DFT results

According to rVV10, a neutral interstitial O atom in rhenium silver chloride (ReAg2Cl6) (R-3) (36-atom supercell) (remark: not the ground state) has a largest shift of a host atom of 1.221 Å.
At the GFN1-xTB (tight binding) level, Si7Ge (P-43m) shows a bulk modulus of 82 GPa.
At the PBEsol0 level, GaAl4PAs4 (R3m) shows a computed band gap of 2.54 eV.
At the vdW-DF-C09 level, substitutional Sc on the W site in tungsten hafnium oxide (WHfO4) (Cmmm) (substituted fraction x = 1/4) (remark: doubtful) shows a density of states within about 0.4 eV of the Fermi level of 0.432 states/eV per atom.
At the GGA-PBE level, the (111) surface of LaIn3 (Pm-3m) (8.3 Å film) shows a density of states within about 0.2 eV of the Fermi level of 0.965 states/eV per atom.
At the r2SCAN meta-GGA level, substitutional La on the Th site in thorium osmium boride (ThOs2B2) (Fddd) (substituted fraction x = 1/6) shows a substitution energy of 0.16 eV.
At the optB88-vdW level, the (0 1 0) surface of hafnium zirconium niobium nitride (HfZrNbN3) (Imm2) (8.9 Å slab) shows a work function of 2.79 eV.
According to GGA-PBEsol, the (1 0 0) surface of RuCoGeSi (P2_1) (9.3 Å slab) has a magnetic moment of 0.00 μB/atom.
At the DFT-LDA level, cesium aluminum sulfide (CsAlS2) (Fd-3m) shows a formation energy of -1.16 eV/atom.
According to revPBE, the (11-20) surface of CuFeOSe (P3m1) (7.0 Å slab) (remark: not the ground state) has a work function of 4.85 eV.
At the GGA-PBE level, neutral Hg on the Mn site in CsCl-type MnHg (32-atom supercell) shows a density of states within about 0.4 eV of the Fermi level of 0.615 states/eV per atom, a spin polarisation near the Fermi level of 2.93 %, a net spin moment of the cell of 4.188 μB and a largest spin moment on one atom of 3.875 μB.
At the GGA-PBE level, HfSnSi2O8 (I-4m2) shows a lattice constant a of 6.608 Å, a lattice constant c of 6.055 Å, a density of 6.046 g/cm³, a mean distance to the nearest neighbour of 1.724 Å and a mean distance from Sn to its 8 nearest neighbours of 2.214 Å.